{"formula": "Ta4AlC3 MAX phase", "case": "phosphorus interstitial (P_i)", "xc": "r²SCAN", "P–host binding energy for a single guest atom [eV]": -1.69, "ΔV on adding one P atom [Å³]": 14.8, "net cell magnetic moment change ΔM for one added P atom [μB]": 0.00}
{"formula": "Ti2V3C4", "sg": "C2/m", "case": "interstitial P", "xc": "r²SCAN", "P–host binding energy for a single guest atom [eV]": -1.00, "ΔV on adding one P atom [Å³]": 14.5, "net cell magnetic moment change ΔM for one added P atom [μB]": 0.00}
{"formula": "Mo3Pd13", "sg": "#38", "case": "phosphorus interstitial (P_i)", "xc": "r²SCAN", "P–host binding energy for a single guest atom [eV]": 0.15, "ΔV on adding one P atom [Å³]": 21.0, "net cell magnetic moment change ΔM for one added P atom [μB]": 0.00}
{"formula": "B20 CoSi", "case": "phosphorus interstitial (P_i)", "xc": "r²SCAN", "remark": "with the framework broken", "P–host binding energy for a single guest atom [eV]": -6.24}